Calculated properties

Calculations on an Cu vacancy in the (331) surface of fcc Cu (ideal, unreconstructed surface) with r2SCAN + transition-state theory with r2SCAN vibrations (remark: this method missed its lab check on pure metals' adatoms) yield a log10 of the defect's own diffusion coefficient in cm²/s at 300 °C (across [-110]) of -10.8, a log10 of the surface mass-transport diffusivity δD in cm³/s at 100 °C (across [-110]) of -28.9, a log10 of the surface mass-transport diffusivity δD in cm³/s at 300 °C (across [-110]) of -21.4 and a log10 of the surface mass-transport diffusivity δD in cm³/s at 400 °C (across [-110]) of -19.3.